compound & symmetry & functional & electric field gradient Vzz at Pt [×10²¹ V/m²] & platinum electric field gradient (EFG) asymmetry parameter \\
\hline
orthorhombic IrNiPtTi & Pmmm & r²SCAN & 14.4 & 0.05 \\